{"compound": "SrPd5", "space_group": "P6/mmm", "method": "r2SCAN", "D(E) averaged from about 0.2 eV below to about 0.2 eV above EF [states/eV per atom]": 0.873}
{"compound": "Ti4RuPd", "space_group": "P4/mmm", "system": "-1% biaxial strain in the (001) plane", "method": "r2SCAN", "remark": "doubtful: the average over energy may be far from the value at the Fermi level itself, and can even change the other way", "D(E) averaged from about 0.2 eV below to about 0.2 eV above EF [states/eV per atom]": 0.663}
{"compound": "CdSiN2", "space_group": "I-4m2", "method": "PBEsol", "D(E) averaged from about 0.2 eV below to about 0.2 eV above EF [states/eV per atom]": 0.132}
{"compound": "NbMo2", "space_group": "Cmme", "method": "r2SCAN+SOC", "D(E) averaged from about 0.2 eV below to about 0.2 eV above EF [states/eV per atom]": 0.556}